Relaxed structures from a DFT study of interstitial O near the interface of amorphous La2O3 on amorphous SiO2

They can include metastable forms and reference structures, such as a clean host or a free molecule. Learned potentials proposed many of the starting structures, and made any amorphous part.

A periodic cell (La36O125Si35, charge -1, net moment 1 μB), relaxed in r2SCAN:
196
Lattice="11 0 0 0 11 0 0 0 26.0342" pbc="T T T"
Si 1.363 3.89 0.06
La 4.882 10.441 0.08
O 5.712 8.087 0.237
O 0.943 8.189 0.345
La 1.327 0.87 0.481
O 7.398 10.832 0.547
O 9.967 0.415 0.798
La 8.708 2.984 0.762
O 2.726 3.331 0.819
O 0.111 3.297 0.895
La 10.325 6.424 0.925
O 2.995 10.451 1.09
La 2.815 6.996 1.39
O 6.126 3.231 1.502
O 8.774 4.957 2.175
La 7.249 8.935 2.397
O 5.377 10.518 2.417
O 0.908 6.081 2.594
O 9.518 8.242 2.554
O 8.621 2.018 2.813
La 6.459 5.269 2.787
O 1.3 0.945 2.915
O 4.096 5.671 2.897
La 10.053 0.022 3.292
La 2.708 3.753 3.337
La 6.393 1.463 3.439
O 2.76 8.267 3.374
La 3.111 10.599 3.506
O 6.412 7.454 3.965
O 4.125 2.179 4.063
La 9.616 3.856 4.242
La 0.191 7.54 4.241
O 7.892 10.251 4.266
O 6.984 3.993 4.534
O 0.989 3.575 4.887
La 4.035 7.11 4.944
O 0.372 9.82 4.865
O 10.052 1.597 5.05
O 3.589 4.865 5.572
O 10.055 5.731 5.608
O 6.348 1.361 5.771
La 1.178 1.43 5.873
La 7.453 8.576 5.985
O 2.986 10.695 5.961
O 1.844 7.312 6.064
La 5.344 3.434 6.166
La 8.487 1.022 6.596
La 1.452 5.074 6.745
O 5.28 8.194 6.771
La 1.282 9.361 7.088
O 8.764 3.186 7.524
O 9.193 8.025 7.454
O 7.404 10.227 7.65
O 10.645 0.168 7.655
La 4.871 10.523 7.664
O 1.484 2.78 7.756
La 8.853 5.7 7.765
O 6.305 5.015 8.006
O 5.029 2.052 8.268
O 10.94 5.285 8.587
O 2.815 9.929 8.614
O 2.912 5.381 8.82
La 4.824 6.786 8.999
La 9.34 9.683 9.142
La 10.553 2.88 9.226
La 7.015 3.05 9.247
La 3.17 2.931 9.394
O 5.195 9.083 9.711
O 8.821 1.434 9.969
O 8.63 4.556 10.08
La 1.202 6.109 10.429
O 0.397 8.775 10.445
O 8.561 7.757 10.604
O 1.161 3.716 10.749
O 2.612 1.235 10.926
La 2.757 9.79 10.853
O 5.995 6.494 11.093
O 3.165 7.288 11.097
O 8.537 9.96 11.419
O 6.519 2.47 11.536
O 4.152 3.835 11.53
La 6.429 8.807 11.565
La 8.067 5.53 12.024
La 8.509 1.222 12.191
Si 5.395 3.232 12.408
O 4.917 10.56 12.367
La 2.017 2.607 12.594
O 10.729 6.299 12.622
La 10.274 8.762 12.562
La 4.26 6.13 12.771
O 10.992 1.502 12.953
O 1.543 9.688 13.085
O 8.846 3.474 13.184
O 6.009 4.492 13.197
O 1.976 5.062 13.251
O 4.637 2.109 13.367
O 8.25 7.636 13.458
Si 4.776 0.492 13.644
Si 0.598 5.661 13.836
O 5.712 7.747 13.845
O 9.521 10.707 13.995
O 3.367 0.212 14.416
Si 10.596 0.828 14.389
Si 2.059 10.241 14.491
O 6.117 0.367 14.597
Si 7.131 7.784 14.612
Si 9.442 3.557 14.668
O 10.743 4.554 14.683
O 0.97 6.876 14.917
O 0.907 0.203 15.165
O 9.922 2.092 15.229
O 3.547 6.423 15.435
O 2.502 8.965 15.415
O 7.329 9.167 15.452
O 8.274 4.134 15.669
O 7.356 6.625 15.739
Si 2.236 7.418 15.753
Si 6.691 10.562 15.886
O 5.633 4.757 16.197
Si 7.23 5.157 16.356
Si 4.238 5.451 16.595
O 7.804 0.43 16.688
O 3.098 4.348 16.946
O 5.431 10.317 16.883
O 2.09 7.356 17.372
O 0.974 2.918 17.734
O 4.484 6.423 17.872
Si 8.288 1.179 18.022
O 7.598 5.183 17.955
O 9.899 1.363 18.103
O 7.566 2.618 18.169
Si 2.384 3.57 18.17
Si 3.341 7.452 18.412
Si 5.189 9.921 18.419
O 3.927 8.935 18.523
O 3.416 2.412 18.617
Si 10.754 2.578 18.75
O 9.761 3.855 18.913
Si 8.137 3.966 18.872
O 6.536 9.206 19.019
O 4.84 0.26 19.265
O 7.875 0.389 19.364
O 1.975 4.565 19.394
Si 3.767 1.34 19.773
O 2.871 6.971 19.855
Si 7.604 9.947 19.997
O 2.427 0.565 20.244
O 0.365 2.197 20.213
O 9.044 9.229 20.232
O 7.607 4.075 20.396
Si 2.519 5.559 20.544
O 4.397 2.195 21
Si 1.103 1.027 21.071
O 3.86 4.854 21.099
O 0.318 8.217 21.214
O 0.05 10.816 21.153
Si 10.253 9.428 21.319
O 6.815 10.138 21.387
O 1.489 5.948 21.744
Si 4.399 3.553 21.874
Si 7.457 3.815 21.977
O 2.848 8.117 22.248
Si 1.328 7.498 22.265
O 8.019 2.354 22.442
O 5.884 3.867 22.38
O 1.639 1.551 22.507
O 8.174 4.992 22.795
O 9.542 9.44 22.758
Si 6.297 10.095 22.885
O 4.745 9.696 23.088
O 3.491 3.344 23.198
Si 3.864 8.377 23.46
O 6.381 0.559 23.564
O 7.165 9.027 23.729
Si 2.454 2.187 23.767
O 4.896 7.189 23.801
O 0.816 7.772 23.768
Si 7.573 1.649 23.851
Si 8.748 8.706 23.935
O 8.996 7.132 23.968
Si 8.328 5.673 24.256
O 8.81 0.838 24.534
O 1.35 2.973 24.675
O 0.956 10.339 24.743
O 3.372 1.318 24.772
O 3.04 8.673 24.837
O 7.015 2.725 24.881
O 6.879 5.957 24.962
Si 1.332 8.827 24.966
O 9.234 4.901 25.293
Si 5.529 6.816 25.28
O 9.17 9.297 25.375
La 4.879 3.469 25.709
O 1.385 5.465 25.909
Si 8.837 10.833 25.861
O 4.558 5.753 26.001

A periodic cell (La36O125Si35, charge -1, net moment 1 μB), relaxed in r2SCAN:
196
Lattice="11 0 0 0 11 0 0 0 26.0342" pbc="T T T"
Si 1.367 3.931 0.039
O 4.622 5.773 0.042
La 4.844 10.481 0.117
O 5.709 8.139 0.241
O 0.926 8.204 0.354
La 1.306 0.932 0.486
O 7.38 10.898 0.568
O 9.935 0.488 0.828
La 8.701 3.034 0.825
O 2.704 3.357 0.833
O 0.095 3.356 0.853
La 10.317 6.416 0.951
O 2.95 10.513 1.124
La 2.808 7.023 1.39
O 6.088 3.211 1.498
O 8.74 4.94 2.265
La 7.25 8.975 2.375
O 5.347 10.553 2.44
O 9.498 8.205 2.483
O 0.923 6.136 2.596
La 6.367 5.307 2.706
O 1.281 1.09 2.936
O 8.567 2.094 2.92
O 4.006 5.627 2.915
La 10.043 0.099 3.299
O 2.816 8.297 3.347
La 6.308 1.514 3.428
La 2.537 3.789 3.383
La 3.026 10.613 3.543
O 6.354 7.459 3.862
O 4.034 2.218 4.158
La 0.137 7.602 4.206
O 7.978 10.124 4.32
La 9.297 3.821 4.494
O 6.804 4.053 4.499
O 0.485 9.86 4.702
La 4.013 7.085 4.929
O 0.743 3.801 4.961
O 10.023 1.588 5.08
O 3.521 4.841 5.593
O 9.322 6.307 5.637
O 6.503 1.433 5.725
La 1.174 1.481 5.87
La 7.585 8.314 5.866
O 1.789 7.284 5.966
O 2.977 10.696 6.026
La 5.254 3.368 6.152
La 8.54 0.838 6.658
La 1.501 5.116 6.845
O 5.352 8.029 6.751
La 1.238 9.325 7.06
O 9.694 8.04 7.197
O 8.814 3.184 7.401
O 10.812 0.244 7.564
O 7.495 9.955 7.575
O 1.566 2.806 7.72
La 4.897 10.307 7.656
O 6.255 4.896 8.142
O 5.015 1.871 8.219
La 8.746 5.823 8.179
O 10.926 5.272 8.625
O 2.872 9.469 8.584
O 2.925 5.35 8.834
La 4.837 6.737 9.033
La 10.568 2.816 9.124
La 7.03 2.865 9.12
La 9.334 9.431 9.227
La 3.233 2.873 9.369
O 5.254 9.066 9.723
O 8.834 1.281 9.786
O 8.418 7.372 9.963
O 8.676 4.281 10.106
La 1.219 6.031 10.49
O 0.328 8.686 10.511
O 1.192 3.617 10.704
O 2.663 1.135 10.845
La 2.832 9.694 10.838
O 3.17 7.229 11.141
O 5.971 6.464 11.152
O 6.541 2.393 11.444
O 8.614 9.93 11.431
O 4.167 3.769 11.511
La 6.538 8.75 11.536
La 8.077 5.464 11.917
La 8.598 1.206 12.069
Si 5.439 3.157 12.345
O 4.953 10.453 12.361
La 2.064 2.532 12.534
O 10.727 6.273 12.611
La 10.331 8.772 12.638
La 4.305 6.071 12.798
O 0.02 1.482 12.918
O 6.062 4.41 13.137
O 1.601 9.683 13.066
O 8.87 3.447 13.164
O 1.954 4.999 13.227
O 4.697 2.026 13.305
O 8.255 7.619 13.354
Si 4.832 0.417 13.618
Si 0.593 5.629 13.826
O 5.742 7.716 13.851
O 9.546 10.714 13.992
O 3.425 0.178 14.412
Si 10.626 0.833 14.369
Si 2.102 10.234 14.479
O 6.165 0.304 14.576
Si 7.181 7.75 14.567
Si 9.446 3.538 14.653
O 10.716 4.574 14.705
O 0.989 6.867 14.881
O 0.949 0.209 15.13
O 9.977 2.093 15.217
O 3.553 6.417 15.425
O 2.502 8.957 15.418
O 7.41 9.122 15.424
O 8.261 4.058 15.664
O 7.459 6.577 15.668
Si 2.24 7.407 15.741
Si 6.753 10.512 15.865
O 5.648 4.787 16.164
Si 7.258 5.133 16.325
Si 4.253 5.461 16.59
O 7.842 0.408 16.673
O 3.122 4.354 16.949
O 5.498 10.252 16.868
O 2.095 7.341 17.362
O 0.99 2.925 17.722
O 7.612 5.17 17.929
O 4.499 6.437 17.863
Si 8.308 1.167 18.01
O 9.918 1.359 18.097
O 7.581 2.604 18.172
Si 2.391 3.588 18.17
Si 3.347 7.459 18.401
Si 5.205 9.91 18.408
O 3.925 8.946 18.502
O 3.422 2.437 18.634
Si 10.771 2.578 18.736
O 9.775 3.853 18.898
Si 8.152 3.962 18.859
O 6.527 9.194 19.063
O 4.849 0.272 19.215
O 7.889 0.373 19.346
O 1.964 4.594 19.38
Si 3.788 1.345 19.765
O 2.888 6.985 19.852
Si 7.599 9.955 20.019
O 2.453 0.568 20.248
O 0.389 2.201 20.199
O 9.033 9.231 20.272
O 7.636 4.095 20.388
Si 2.522 5.575 20.538
O 4.437 2.188 20.993
Si 1.121 1.032 21.063
O 3.854 4.843 21.078
O 0.062 10.825 21.145
O 0.319 8.23 21.225
Si 10.258 9.444 21.338
O 6.812 10.2 21.402
O 1.508 5.972 21.749
Si 4.419 3.556 21.855
Si 7.474 3.853 21.973
Si 1.338 7.522 22.274
O 2.853 8.152 22.259
O 5.896 3.908 22.358
O 1.649 1.559 22.502
O 8.023 2.394 22.458
O 8.184 5.037 22.794
O 9.568 9.476 22.788
Si 6.303 10.133 22.905
O 4.754 9.721 23.114
O 3.52 3.337 23.185
Si 3.855 8.414 23.483
O 6.386 0.594 23.59
O 7.176 9.048 23.722
Si 2.462 2.201 23.758
O 4.856 7.203 23.839
O 0.825 7.803 23.775
Si 7.57 1.7 23.87
O 9.022 7.17 24
Si 8.759 8.745 23.956
Si 8.334 5.713 24.26
O 8.809 0.891 24.551
O 1.369 3.014 24.655
O 3.363 1.336 24.782
O 0.927 10.371 24.774
O 7.008 2.777 24.895
O 3.028 8.729 24.855
O 6.886 6.02 24.951
Si 1.316 8.859 24.983
O 9.207 4.923 25.313
Si 5.535 6.854 25.302
O 9.149 9.356 25.398
La 4.854 3.479 25.705
O 1.407 5.503 25.889
Si 8.817 10.892 25.878

A periodic cell (La36O125Si35, net moment 2 μB), relaxed in r2SCAN:
196
Lattice="11 0 0 0 11 0 0 0 26.0342" pbc="T T T"
Si 1.373 3.923 0.054
O 4.656 5.761 0.091
La 4.848 10.483 0.107
O 5.716 8.141 0.252
O 0.933 8.187 0.376
La 1.306 0.924 0.481
O 7.381 10.898 0.579
O 9.936 0.478 0.845
La 8.705 3.011 0.824
O 2.712 3.353 0.849
O 0.101 3.353 0.877
La 10.331 6.399 0.957
O 2.963 10.527 1.147
La 2.818 7.008 1.396
O 6.087 3.168 1.513
O 8.738 4.925 2.285
La 7.26 8.95 2.341
O 9.53 8.232 2.528
O 5.356 10.534 2.456
O 0.936 6.117 2.613
La 6.36 5.249 2.712
O 8.584 2.066 2.934
O 4.012 5.611 2.945
O 1.286 1.071 2.966
La 10.053 0.08 3.309
La 2.534 3.773 3.377
O 2.819 8.296 3.367
La 6.34 1.458 3.455
La 3.044 10.616 3.532
O 6.393 7.421 3.841
O 4.022 2.196 4.185
La 0.173 7.607 4.208
O 7.968 10.151 4.29
La 9.32 3.827 4.472
O 6.815 3.939 4.508
O 0.523 9.862 4.792
La 4.046 7.076 4.926
O 0.75 3.788 4.964
O 10.026 1.578 5.104
O 3.525 4.841 5.633
O 9.361 6.311 5.65
O 6.373 1.243 5.819
La 7.634 8.319 5.82
La 1.172 1.475 5.875
O 1.816 7.3 5.994
La 5.229 3.334 6.137
O 2.995 10.705 6.127
La 8.539 0.866 6.668
O 5.431 8.068 6.684
La 1.476 5.122 6.839
La 1.314 9.309 7.079
O 9.729 8.061 7.2
O 8.764 3.183 7.397
La 5.024 10.443 7.483
O 10.831 0.167 7.595
O 7.511 9.974 7.593
O 1.529 2.814 7.731
O 6.207 4.939 8.148
O 4.981 1.893 8.225
La 8.732 5.884 8.195
O 10.906 5.294 8.631
O 3.149 9.083 8.583
O 2.894 5.372 8.847
La 4.749 6.783 8.969
La 7.001 2.924 9.115
La 10.542 2.861 9.145
La 9.367 9.505 9.209
La 3.205 2.895 9.372
O 5.067 9.227 9.669
O 8.823 1.311 9.779
O 8.439 7.422 9.988
O 8.652 4.327 10.101
La 1.208 6.045 10.505
O 0.381 8.815 10.482
O 1.171 3.644 10.71
O 2.607 1.135 10.826
La 2.757 9.732 10.895
O 5.931 6.559 11.107
O 3.13 7.275 11.168
O 6.516 2.417 11.428
O 8.563 9.963 11.415
O 4.133 3.786 11.507
La 6.519 8.774 11.527
La 8.058 5.503 11.918
La 8.57 1.242 12.066
Si 5.416 3.181 12.331
O 4.93 10.464 12.358
La 2.041 2.562 12.544
O 10.696 6.324 12.616
La 10.293 8.815 12.627
La 4.277 6.106 12.796
O 0.008 1.498 12.906
O 8.857 3.483 13.143
O 6.044 4.451 13.095
O 1.576 9.692 13.077
O 1.923 5.04 13.196
O 4.684 2.046 13.294
O 8.204 7.688 13.311
Si 4.814 0.436 13.617
Si 0.571 5.668 13.823
O 5.717 7.767 13.815
O 9.531 10.731 13.971
O 3.396 0.205 14.393
Si 10.607 0.853 14.359
Si 2.081 10.252 14.491
O 6.143 0.321 14.575
Si 9.426 3.565 14.638
Si 7.149 7.788 14.552
O 10.701 4.596 14.687
O 0.976 6.891 14.884
O 0.924 0.229 15.126
O 9.949 2.113 15.192
O 3.538 6.436 15.421
O 2.49 8.979 15.423
O 7.384 9.145 15.423
O 8.241 4.081 15.643
O 7.442 6.589 15.616
Si 2.228 7.427 15.749
Si 6.729 10.537 15.874
O 5.633 4.812 16.149
Si 7.242 5.157 16.312
Si 4.237 5.477 16.59
O 7.821 0.428 16.68
O 3.109 4.367 16.945
O 5.473 10.271 16.87
O 2.086 7.358 17.368
O 0.982 2.937 17.725
O 7.604 5.191 17.913
O 4.488 6.452 17.86
Si 8.293 1.187 18.019
O 9.903 1.38 18.092
O 7.567 2.626 18.174
Si 2.383 3.6 18.172
Si 3.339 7.473 18.41
Si 5.196 9.926 18.415
O 3.918 8.958 18.512
O 3.419 2.453 18.635
Si 10.759 2.596 18.737
O 9.765 3.874 18.891
Si 8.142 3.985 18.855
O 6.526 9.215 19.056
O 4.841 0.287 19.223
O 7.882 0.393 19.359
O 1.962 4.606 19.383
Si 3.779 1.361 19.769
O 2.883 6.995 19.86
Si 7.594 9.97 20.024
O 2.441 0.588 20.249
O 0.372 2.217 20.202
O 9.027 9.248 20.287
O 7.632 4.115 20.39
Si 2.515 5.584 20.544
O 4.427 2.2 21.001
Si 1.109 1.05 21.064
O 3.845 4.853 21.094
O 0.324 8.248 21.239
O 0.053 10.843 21.16
Si 10.256 9.457 21.349
O 6.795 10.195 21.408
O 1.5 5.98 21.755
Si 4.416 3.566 21.864
Si 7.473 3.859 21.974
Si 1.337 7.527 22.283
O 2.856 8.151 22.282
O 5.896 3.915 22.366
O 1.643 1.574 22.507
O 8.017 2.395 22.459
O 8.19 5.032 22.809
O 9.575 9.475 22.805
Si 6.309 10.118 22.916
O 3.526 3.341 23.204
O 4.763 9.707 23.159
Si 3.857 8.399 23.508
O 6.401 0.578 23.61
O 7.183 9.025 23.723
Si 2.462 2.204 23.761
O 0.827 7.797 23.791
Si 7.576 1.697 23.872
O 4.846 7.179 23.87
O 9.042 7.16 24.029
Si 8.767 8.733 23.966
Si 8.344 5.704 24.273
O 8.818 0.9 24.569
O 1.371 3.008 24.674
O 3.358 1.331 24.788
O 0.927 10.357 24.804
O 7.013 2.772 24.903
O 3.03 8.719 24.882
O 6.9 6.018 24.969
Si 1.317 8.843 25.001
O 9.211 4.91 25.334
Si 5.548 6.844 25.323
O 9.142 9.35 25.413
La 4.862 3.465 25.7
O 1.413 5.497 25.909
Si 8.819 10.889 25.885

A periodic cell (La36O125Si35), relaxed in HSE06:
196
Lattice="11 0 0 0 11 0 0 0 26.0342" pbc="T T T"
Si 1.32 3.882 0.113
La 4.909 10.438 0.062
O 5.651 8.1 0.257
O 0.943 8.19 0.306
La 1.312 0.842 0.469
O 7.389 10.786 0.573
O 9.947 0.41 0.834
La 8.69 3.005 0.805
O 0.082 3.227 0.921
O 2.695 3.357 0.873
La 10.299 6.503 0.96
O 3.024 10.45 1.069
La 2.772 7.048 1.4
O 6.037 3.32 1.593
O 8.779 4.991 2.215
O 5.392 10.608 2.439
La 7.245 9.036 2.519
O 0.86 6.173 2.626
O 9.526 8.371 2.633
O 1.242 0.819 2.913
O 8.557 2.033 2.86
La 6.479 5.343 2.851
O 4.127 5.801 2.916
La 10.04 0.04 3.296
La 2.807 3.894 3.331
O 2.686 8.312 3.402
La 3.165 10.617 3.434
La 6.309 1.593 3.468
O 6.407 7.511 4.041
O 3.954 2.145 4.083
La 9.713 3.949 4.192
La 0.231 7.631 4.307
O 7.895 10.295 4.39
O 6.915 4.011 4.564
O 1.055 3.69 4.814
O 10.153 1.714 5.007
La 4.012 7.223 4.976
O 0.286 9.881 5.075
La 1.297 1.532 5.647
O 3.645 4.976 5.577
O 10.024 5.789 5.624
O 6.232 1.389 5.815
O 3.136 10.569 5.89
La 7.42 8.512 6.094
O 1.825 7.436 6.176
La 5.367 3.558 6.275
La 8.462 1.02 6.397
La 1.527 5.111 6.786
O 5.276 8.202 6.835
La 1.43 9.576 7.133
La 4.958 10.696 7.502
O 1.576 2.718 7.599
O 8.707 3.066 7.582
O 7.463 10.324 7.619
O 10.568 0.305 7.742
La 8.872 5.589 7.809
O 8.826 7.895 7.812
O 6.341 4.989 8.001
O 5.105 2.088 8.301
O 10.965 5.065 8.574
O 2.94 10.843 8.678
O 2.923 5.432 8.754
La 10.599 2.634 9.014
La 4.853 6.721 9.017
La 9.331 9.811 9.096
La 7.048 2.994 9.306
La 3.094 2.356 9.383
O 0.737 9.025 9.584
O 5.061 9.074 9.764
O 8.872 1.357 10.046
O 8.523 4.603 10.151
La 1.304 5.808 10.403
O 10.984 8.132 10.45
O 1.185 3.421 10.659
La 2.943 9.803 10.767
O 6.137 6.564 11.108
O 3.215 7.17 11.07
O 2.685 1.056 11.222
O 8.554 9.765 11.384
O 4.129 3.701 11.451
O 6.509 2.339 11.568
La 6.385 8.818 11.61
La 8.029 5.335 12.15
La 8.526 1.127 12.206
Si 5.344 3.12 12.366
O 4.937 10.503 12.392
La 1.965 2.566 12.639
La 4.259 6.069 12.732
O 10.552 6.227 12.685
La 10.2 8.704 12.727
O 10.968 1.411 13.006
O 1.494 9.59 12.995
O 5.958 4.406 13.125
O 1.884 5.064 13.082
O 8.812 3.328 13.255
O 4.598 2.051 13.39
O 8.153 7.631 13.379
Si 4.736 0.439 13.664
Si 0.531 5.587 13.8
O 5.654 7.695 13.848
O 9.487 10.622 14.022
O 3.31 0.12 14.373
Si 10.582 0.727 14.429
Si 2.03 10.116 14.409
O 6.054 0.306 14.636
O 10.793 4.394 14.639
Si 7.076 7.742 14.597
Si 9.46 3.439 14.715
O 0.933 6.761 14.902
O 0.873 0.019 15.151
O 9.935 1.984 15.291
O 2.511 8.821 15.279
O 3.513 6.279 15.389
O 7.283 9.115 15.447
O 8.32 4.091 15.696
O 7.39 6.55 15.664
Si 2.225 7.303 15.704
Si 6.668 10.52 15.916
O 5.659 4.717 16.189
Si 7.254 5.112 16.363
Si 4.241 5.372 16.584
O 7.796 0.409 16.671
O 5.448 10.279 16.948
O 3.129 4.259 16.968
O 2.089 7.307 17.318
O 0.97 2.862 17.743
O 4.478 6.394 17.816
Si 8.273 1.152 18.019
O 7.612 5.158 17.958
O 9.88 1.329 18.127
O 7.567 2.598 18.189
Si 2.383 3.501 18.187
Si 3.33 7.408 18.371
O 3.905 8.888 18.504
Si 5.17 9.871 18.474
O 3.396 2.337 18.644
Si 10.749 2.539 18.764
O 9.768 3.827 18.909
Si 8.148 3.944 18.892
O 6.498 9.144 19.097
O 4.802 0.194 19.327
O 7.827 0.34 19.327
O 1.969 4.511 19.391
Si 3.745 1.293 19.823
O 2.856 6.918 19.806
Si 7.593 9.921 20.015
O 0.352 2.171 20.229
O 9.043 9.226 20.232
O 2.408 0.538 20.318
O 7.647 4.068 20.424
Si 2.501 5.527 20.527
O 4.382 2.176 21.024
Si 1.08 1.022 21.12
O 3.836 4.83 21.098
O 0.324 8.225 21.19
O 0.024 10.818 21.21
Si 10.245 9.418 21.326
O 6.853 10.172 21.417
O 1.474 5.945 21.715
Si 4.386 3.543 21.88
Si 7.451 3.825 22.005
Si 1.334 7.497 22.23
O 2.858 8.1 22.213
O 5.872 3.875 22.364
O 1.609 1.58 22.546
O 7.993 2.373 22.512
O 9.527 9.39 22.758
O 8.144 4.996 22.853
Si 6.297 10.108 22.895
O 4.744 9.702 23.057
O 3.493 3.348 23.216
Si 3.861 8.386 23.427
O 6.362 0.558 23.605
O 0.825 7.779 23.732
Si 2.44 2.214 23.795
O 4.894 7.211 23.797
O 7.152 9.045 23.755
Si 7.537 1.662 23.909
O 8.953 7.131 24.034
Si 8.729 8.705 23.953
Si 8.277 5.679 24.314
O 8.781 0.865 24.591
O 1.348 3.006 24.711
O 0.945 10.344 24.744
O 3.349 1.351 24.809
O 3.032 8.697 24.794
Si 1.332 8.832 24.927
O 6.96 2.705 24.963
O 6.82 5.953 25.008
Si 5.475 6.835 25.293
O 9.174 4.928 25.374
O 9.179 9.312 25.376
La 4.835 3.515 25.753
Si 8.823 10.828 25.888
O 1.301 5.459 26.008
O 4.467 5.786 25.98

A periodic cell (La36O125Si35), relaxed in HSE06:
196
Lattice="11 0 0 0 11 0 0 0 26.0342" pbc="T T T"
Si 1.326 3.882 0.107
La 4.913 10.437 0.056
O 5.655 8.1 0.254
O 0.947 8.188 0.303
La 1.317 0.842 0.463
O 7.395 10.787 0.566
O 9.951 0.412 0.827
La 8.694 3.004 0.797
O 0.086 3.232 0.916
O 2.7 3.355 0.866
La 10.307 6.498 0.953
O 3.029 10.451 1.063
La 2.779 7.047 1.395
O 6.05 3.319 1.583
O 8.784 4.992 2.208
O 5.398 10.605 2.432
La 7.249 9.033 2.512
O 0.866 6.171 2.621
O 9.531 8.373 2.629
La 6.483 5.341 2.843
O 1.245 0.817 2.908
O 8.563 2.032 2.851
O 4.13 5.797 2.91
La 10.043 0.038 3.289
La 2.807 3.89 3.327
O 2.694 8.312 3.396
La 3.17 10.62 3.428
La 6.315 1.589 3.459
O 6.411 7.509 4.034
O 3.968 2.143 4.061
La 9.712 3.947 4.186
La 0.233 7.63 4.301
O 7.896 10.295 4.383
O 6.927 4.011 4.557
O 1.057 3.685 4.812
O 10.151 1.711 5
La 4.016 7.22 4.969
O 0.286 9.877 5.072
O 3.649 4.971 5.572
O 10.027 5.791 5.618
La 1.289 1.527 5.651
O 6.231 1.387 5.81
O 3.135 10.574 5.883
La 7.422 8.513 6.088
O 1.829 7.434 6.169
La 5.376 3.56 6.268
La 8.462 1.021 6.393
La 1.531 5.11 6.78
O 5.278 8.204 6.827
La 1.435 9.572 7.126
La 4.96 10.701 7.492
O 1.575 2.719 7.598
O 8.709 3.068 7.576
O 7.465 10.325 7.614
O 10.572 0.307 7.733
La 8.875 5.592 7.802
O 8.828 7.897 7.807
O 6.346 4.993 7.993
O 5.108 2.094 8.294
O 10.969 5.069 8.569
O 2.928 5.429 8.749
O 2.944 10.844 8.671
La 10.6 2.639 9.012
La 4.856 6.721 9.011
La 9.336 9.813 9.09
La 7.051 2.997 9.301
La 3.098 2.363 9.377
O 0.742 9.021 9.57
O 5.064 9.075 9.759
O 8.875 1.357 10.042
O 8.528 4.603 10.145
La 1.308 5.812 10.398
O 10.99 8.138 10.447
O 1.188 3.425 10.655
La 2.946 9.807 10.758
O 6.141 6.564 11.101
O 3.219 7.171 11.063
O 2.688 1.059 11.215
O 4.133 3.705 11.445
O 8.558 9.766 11.38
O 6.513 2.343 11.564
La 6.389 8.82 11.602
La 8.032 5.336 12.145
La 8.527 1.127 12.201
Si 5.347 3.123 12.361
O 4.944 10.507 12.386
La 1.968 2.568 12.633
La 4.262 6.072 12.726
O 10.557 6.228 12.68
La 10.203 8.706 12.723
O 10.97 1.414 13.001
O 1.498 9.594 12.989
O 5.961 4.409 13.121
O 1.889 5.067 13.077
O 8.815 3.33 13.249
O 4.601 2.054 13.384
O 8.157 7.629 13.375
Si 4.742 0.443 13.658
Si 0.536 5.588 13.795
O 5.658 7.698 13.84
O 9.492 10.624 14.017
O 3.317 0.121 14.368
Si 10.586 0.73 14.424
Si 2.035 10.119 14.403
O 6.061 0.313 14.63
O 10.798 4.394 14.633
Si 7.079 7.744 14.591
Si 9.463 3.442 14.709
O 0.937 6.763 14.898
O 0.879 0.025 15.145
O 9.937 1.986 15.285
O 2.513 8.824 15.275
O 3.517 6.283 15.385
O 7.286 9.12 15.436
O 8.325 4.098 15.689
O 7.388 6.557 15.664
Si 2.229 7.305 15.7
Si 6.67 10.522 15.91
O 5.662 4.718 16.184
Si 7.257 5.116 16.358
Si 4.245 5.373 16.579
O 7.796 0.406 16.674
O 5.444 10.278 16.935
O 3.133 4.26 16.961
O 2.094 7.309 17.314
O 0.974 2.862 17.737
O 4.481 6.394 17.812
Si 8.276 1.153 18.019
O 7.617 5.16 17.953
O 9.884 1.33 18.122
O 7.571 2.6 18.184
Si 2.386 3.503 18.181
Si 3.335 7.408 18.367
O 3.912 8.888 18.503
Si 5.175 9.873 18.464
O 3.4 2.34 18.64
Si 10.753 2.54 18.759
O 9.772 3.828 18.904
Si 8.153 3.946 18.886
O 6.508 9.151 19.079
O 4.808 0.197 19.316
O 7.833 0.347 19.333
O 1.97 4.515 19.384
Si 3.751 1.294 19.817
O 2.86 6.92 19.803
Si 7.598 9.922 20.007
O 0.358 2.172 20.223
O 9.049 9.226 20.224
O 2.413 0.538 20.311
O 7.652 4.071 20.418
Si 2.505 5.527 20.521
O 4.387 2.174 21.019
Si 1.086 1.022 21.114
O 3.838 4.827 21.091
O 0.331 8.226 21.184
O 0.029 10.819 21.204
Si 10.25 9.418 21.319
O 6.85 10.155 21.409
O 1.478 5.946 21.71
Si 4.391 3.542 21.875
Si 7.455 3.828 21.999
Si 1.339 7.497 22.226
O 2.863 8.099 22.21
O 5.876 3.875 22.358
O 1.615 1.579 22.54
O 8.001 2.377 22.505
O 9.53 9.39 22.749
O 8.145 5.001 22.846
Si 6.302 10.104 22.89
O 4.749 9.701 23.06
O 3.498 3.348 23.211
Si 3.867 8.383 23.426
O 6.37 0.558 23.591
O 0.829 7.779 23.727
Si 2.445 2.213 23.789
O 4.9 7.208 23.794
O 7.158 9.044 23.753
Si 7.543 1.662 23.899
Si 8.736 8.705 23.947
O 8.962 7.132 24.03
Si 8.284 5.681 24.308
O 8.787 0.865 24.583
O 1.352 3.003 24.706
O 0.952 10.343 24.74
O 3.355 1.35 24.803
O 3.036 8.692 24.792
Si 1.336 8.83 24.924
O 6.963 2.703 24.954
O 6.83 5.958 25.008
Si 5.482 6.834 25.29
O 9.182 4.925 25.364
O 9.187 9.314 25.369
La 4.841 3.512 25.747
Si 8.829 10.829 25.881
O 1.31 5.459 26
O 4.477 5.784 25.978
